Calculated properties

## the gas-phase dissociation YH(NMe2)2 → YH(NMe2) + NMe2
CCSD(T)//ωB97X-D3(BJ) results
remark: not checked against measurements
bond cleavage energy at 0 K: 3.78 eV

## dissociation of hexafluoroacetylacetonate from TiCl3(hfac) in the gas phase, hfac: hexafluoroacetylacetonato
B2GP-PLYP-D3(BJ)//ωB97X-D3(BJ) results
remark: not checked against measurements
bond cleavage energy at 0 K: 4.13 eV